Within r2SCAN, an O atom (bonded to 2 Ga and 2 Zn at 1.88 to 2.12 Å) in amorphous phase of In-Ga-Zn-O with 2:1:2 cation stoichiometry (sample 2, generated by quenching, no defect introduced) (remark: such values missed their lab check; a learned potential made the glass) is found to have a ¹⁷O quadrupolar coupling constant C_Q of -3.00 MHz and an EFG asymmetry parameter η of 0.50. Within rev-vdW-DF2, the reaction Rh(cyclo[C(CHCH3)CHCHCHCH])(chd)* → Rh(chd)* + cyclo[C(CHCH3)CHCHCHCH]* on Rh(211) (chd: 1,3-cyclohexadiene) (remark: this method puts whole depositions too far uphill) is found to have a ΔEr (each adsorbed species calculated separately) of -0.63 eV. A C atom (bonded to O and 2 C; one of 2 alike) of intact adsorbed acetylacetone (enol) on Ru(0001), with a quarter layer of O in hcp hollows (2×2) (coverage 0.99 per nm²) was studied in RPBE ΔSCF on r2SCAN+rVV10 geometries (remark: its lab check passed, but had no case like this), where its binding energy Eb of the carbon 1s level with respect to the Fermi energy after calibration to one experimental line equals 285.70 eV. Within RPBE on r2SCAN geometries, a primary Mg recoil in MgO (space group Fm-3m) (primary knock-on atom with 6 bonds to O, given 61.6 eV of kinetic energy along [0.39 -0.47 -1], 32° from head-on with a bonded neighbor, aimed 1.1 Å wide of the O atom 1.8 Å ahead, one 184-atom simulation at 0 K) (remark: not checked against measurements) is found to have a stored defect energy after relaxation of 9.71 eV. Within DD-RSH-CAM, zinc in an interstitial position in ferroelectric LiTaO₃ (space group R3c) (remark: a lower state may be missing; the guest may have taken a host atom's site; this method missed its lab check on levels) is found to have a ZPL for capture of a valence-band hole (initial charge state +1) of 5.92 eV, a relaxation energy E_rel (hole capture, initial charge +1) of 0.88 eV, an average phonon energy ⟨ħω⟩ for hole trapping at a defect of charge +1 of 95 meV, a Huang–Rhys factor (lower bound) for hole capture in the +1 charge state of 9.2, a ΔEb (classical, nonradiative hole capture, q = +1) of 7.20 eV and a PL band maximum ħω_max for radiative capture of a VBM hole in charge state +1 of 5.04 eV. Within ωB97M-V//ωB97X-D3(BJ), the gas-phase dissociation Si(iPr)F3⁻ → SiF3⁻ + iPr (remark: not checked against measurements; the ion is at best metastable; a dipole-bound anion wouldn't show in this basis) is found to have a ΔE_diss(0 K) of 0.64 eV. near-interface O vacancy in HfO₂/Si(001) (d = 5.3 Å into a-HfO₂ from interface #1, Si(001) (upper face)/HfO₂, site CN = 3 (to Hf)) was studied in HSE06 (remark: one site in one model; one charge is only metastable; the glass itself may hold the carrier; the defect moves or rebonds away from this site; not converged with the cell's size; a lower structure may be missing; this method missed its lab check), where its (+2/0) charge transition level above the Si VBM equals 2.06 eV, its trap level depth Ec − Et for the +2/0 transition, relative to Ec of silicon equals -0.93 eV, its thermodynamic transition level ε(+2/0) relative to the valence band maximum of amorphous HfO₂ equals 4.41 eV and its trap level (+2/0) below EC of a-HfO₂ equals 1.15 eV. Within r2SCAN+rVV10, a surface Si atom (bonded to 2 Si, and to Cl and Nb of the adsorbate; 0.2 Å above the adsorbate-free surface's top heavy atom) beside reacted NbCl5 (split into Cl2Nb (on Si) and 3 × Cl (on Si)) on Si(100)-p(2×2) (clean, buckled dimers) (surface coverage 0.85 nm⁻²) (remark: other products may be lower) is found to have a shortest Si-Si bond distance of 2.39 Å, a d_max(Si–Si) of 2.43 Å, a d(Si–Cl_ads) of 2.13 Å and a d(Si–Nb_ads) of 2.54 Å. AlMe3 adsorbed on GaN(0001), with NH2 on three in four of the top Ga atoms and NH3 on the rest (molecular adsorbate, areal density 0.95 nm⁻²) was studied in r2SCAN+rVV10 (remark: the slab has an unscreened polarization field), where its min. d(Al–N), adsorbate Al to surface N equals 2.09 Å and its largest change in Al-C bond length on adsorption equals 0.034 Å. an added Au atom in a-Pd₇₈Cu₆Si₁₆ (relaxed from the largest voids, site-averaged) was studied in r2SCAN (remark: a learned potential made the glass), where its Au Bader charge at the local minimum equals -0.28 e, its Bader atomic volume of Au in the relaxed resting position equals 17.9 Å³, its magnetic moment on Au at its relaxed site equals 0.0 μ_B and its shortest interatomic distance from Au after relaxation equals 2.54 Å. AlCl₂F(ads) on NiAl(110) with Al/Ni termination was studied in optB88-vdW//rev-vdW-DF2 (remark: the same calculation in rev-vdW-DF2 missed its lab check), where its E_ads (negative if bound) equals -1.83 eV and its formation energy (reference phases: Al(s), HCl(g), HF(g), H₂(g)) equals -5.38 eV. Within r2SCAN+rVV10 with HSE06 band edges, nickel in an interstitial position in wurtzite CdSe (remark: a lower state may be missing; spin-orbit coupling matters here, and is left out; less sure for a partly filled d or f shell; a charge may not be stable) is found to have a double donor level (+1/+2) above Ev of 0.19 eV and a double donor level (+1/+2) below Ec of 1.39 eV. Within optB88-vdW//rev-vdW-DF2, the reaction C6H6* → cyclo[CCHCHCHCHCH]* + H* on Mo(321) (remark: the same calculation in rev-vdW-DF2 missed its lab check) is found to have a forward activation barrier from the adsorbed reactant of 0.93 eV and a transition-state energy referenced to the vapour-phase reactant of -1.33 eV. normal Al-O bond near the interface of a-Al₂O₃ on a-InGaZn₄O₇ (0.9 Å into the amorphous Al2O3 from interface 1, total charge 0, reaction: Al-O + H2 → Al-H + H-O) was studied in HISS (remark: one path at one site in one model; the reactants have a lower arrangement; not checked against measurements), where its Ea,fwd equals 1.02 eV and its energy difference between final and initial states, E_f − Ei equals 0.54 eV. Within optB88-vdW//rev-vdW-DF2, CH₃C(O)CHC(CH₂)O* on Si-terminated IrSi(011) (setting with b < a < c) (remark: the same calculation in rev-vdW-DF2 missed its lab check) is found to have a formation energy relative to CH₄(g), H₂O(g) and H₂(g) of 3.55 eV. Within PBEsol, O atoms randomly occupying interstitial sites in MoSi₂ (space group I4/mmm) (3.2 for every 100 atomic sites of the perfect crystal) is found to have a ρ of 6.26 g/cm3 and a ΔV/V0 vs. the defect-free crystal with equal site count (uncertainty ≥ 0.5 percentage points) of 2.4 %. an As dangling bond (backed by one Al, one Ga and one In) near the interface of Al₂O₃ on As-terminated In₀.₅Ga₀.₅As(001) (depth 1.1 Å in the In₀.₅Ga₀.₅As, upper As-terminated (001) face against Al₂O₃, interface 1) was studied in HSE06 (remark: one site in one model; one charge is only metastable; this method failed its lab check on Si and SiC; includes rebonding), where its vertical transition level relative to the valence band maximum of In₀.₅Ga₀.₅As, q = +1 → 0 equals 1.05 eV, its reorganization energy in the final charge state, q = +1 → 0 equals 0.49 eV, its vertical transition level relative to the valence band maximum of In₀.₅Ga₀.₅As, q = 0 → +1 equals -0.05 eV, its reorganization energy in the final charge state, q = 0 → +1 equals 0.61 eV and its 1D configuration coordinate offset ΔQ, charge states +1/0 equals 5.5 amu^½ Å. Within PBEsol ΔSCF on r2SCAN+rVV10 geometries, a C atom (in C5MoO5; bonded to O and Mo; one of 3 alike) of the adsorbed product of the step Mo(CO)6 → Mo(CO)5* + CO* on W(110) (clean surface) (surface coverage 0.88 nm⁻²) (remark: not checked against measurements; the product may have lower forms) is found to have a C 1s core-level shift (work function of the adsorbate-free surface added) with respect to C bound to O and Mo in gaseous molybdenum hexacarbonyl of -2.57 eV. Within DD-PBE0 on r2SCAN geometries, an extra Mg atom in hydrogenated amorphous silicon carbide (SiC:H) with 42% H (EF = Eg/2 above the VBM) (remark: not checked against measurements; the glass is a bond-switching model; no lower charge was tried) is found to have a minimum-energy charge state q of 0.00 e. orthorhombic Cu₂GeSe₃ (geometry optimized at the r²SCAN level, axis convention a < c < b) was studied in PBEsol + Boltzmann transport with a constant mean free path (remark: not checked against measurements; it has a gap, or nearly one, in some functional, so may be no metal), where its orbital magnetoresistance with the field perpendicular to the current (three-axis average, field × mean free path = 100 T nm) equals 3.1 %, its orbital magnetoresistance with the field perpendicular to the current (three-axis average, field × mean free path = 1000 T nm) equals 89 %, its orbital Δρ∥/ρ0 averaged over three axes at Bℓ = 100 T·nm equals 1.4 % and its orbital Δρ∥/ρ0 averaged over three axes at Bℓ = 1000 T·nm equals 17 %. Within rev-vdW-DF2//r2SCAN+rVV10, the etch step (*N)2TiF2 + H2O(g) → (*N)TiF2(OH) + *NH (H2O breaking the Ti-N back bond; once the site has reacted with 1 HF; Ti in place of the reacting Si atom; the site also has a dative bond to *NH2) on β-Si3N4(0001) with 6.0 NH2 and 6.0 NH per nm² (1.50 nm² cell) (remark: not checked against measurements) is found to have an E_ads of the reactant (negative if bound) of -0.50 eV and a product energy minus the sum of the isolated reactant energies of -0.18 eV. the gas-phase electron-impact dissociative ionization SnH₂Cl + e⁻ → SnHCl⁺ (rearranged) + H + 2e⁻ was studied in PBE0-D3(BJ)//ωB97X-D3(BJ) (remark: not checked against measurements), where its thermodynamic threshold energy at 0 K equals 10.07 eV. Within HSE06 on r2SCAN+rVV10 geometries, rocksalt-structured Ga₀.₇₅Sc₀.₂₅N with substitutional Gd at a cation fraction of 4.17% (fully relaxed, single Ga₃₄Sc₁₂Gd₂N₄₈ SQS) (remark: this method missed its lab check; 4f levels left out) is found to have a theoretical Eg (counting any defect levels) of 2.49 eV. The reaction Cl* + H* → HCl(g) (recombinative desorption) at neighbouring atoms of two dimers in one row (Si-Cl and Si-H) on Si(001)-2×1 surface with a single subsurface Sb atom beneath the reactive site, otherwise clean (2.36 nm² surface cell) was studied in r2SCAN+rVV10 (remark: the saddle may be that of another motion), where its change in activation barrier due to zero-point energy equals -0.05 eV.